DFT results

When GaIn3SSe3Sn in Pa-3, no. 205 is calculated with r2SCAN+rVV10, with faces that a learned potential relaxed and DFT didn't, the nanoparticle formation energy ΔE_f at a size of 5 nm, using slab models relaxed only with a machine-learned interatomic potential is -0.458 eV/atom.
When La2YMgO5Cl in Pcca is calculated with r2SCAN+rVV10, with faces that a learned potential relaxed and DFT didn't, the nanoparticle formation energy ΔE_f at a size of 5 nm, using slab models relaxed only with a machine-learned interatomic potential is -3.432 eV/atom.
When Ag2NaY in P4/nmm, no. 129 is calculated with r2SCAN+rVV10, with faces that a learned potential relaxed and DFT didn't, the nanoparticle formation energy ΔE_f at a size of 5 nm, using slab models relaxed only with a machine-learned interatomic potential is -0.033 eV/atom.
We ran r2SCAN+rVV10, with faces that a learned potential relaxed and DFT didn't on BiLa3Te3 in P2_13, no. 198 and found that its nanoparticle formation energy ΔE_f at a size of 5 nm, using slab models relaxed only with a machine-learned interatomic potential is -1.538 eV/atom.
We ran r2SCAN, with faces that a learned potential relaxed and DFT didn't on LiMg2Cu3 in P63/mmc (face: (0 0 1)) and found that its nanoparticle formation energy ΔE_f at a size of 5 nm, using slab models relaxed only with a machine-learned interatomic potential is 0.026 eV/atom.